Simulation summary

According to r2SCAN+rVV10, one He atom in Si44O66 model of amorphous SiOₓ with x = 1.5 (guest stationary in the most stable position of one cell, its centre 3.02 Å from the nearest atom of the empty glass, nearest guest–host pair He–O at 3.03 Å) (remark: the glass is a bond-switching model) has a Bader charge on He of -0.01 e, a maximum host-atom displacement of 0.02 Å and a deformation energy of the glass of 0.00 eV.
According to DFT (r2SCAN), an extra He atom in amorphous TaN (in one cell, at the most stable site, with nearby atoms N 2.38, N 2.52, N 2.53, N 2.58, Ta 2.64, N 2.67, N 2.70, Ta 2.77, Ta 2.87, Ta 3.02, Ta 3.12, Ta 3.12, Ta 3.18, Ta 3.35, Ta 3.36 Å away) (remark: a learned potential made the glass) has a Bader charge on He of -0.07 e, an estimated helium partial volume v_He of 2.0 Å^3 and a max. host atom displacement (N moves most) of 0.05 Å.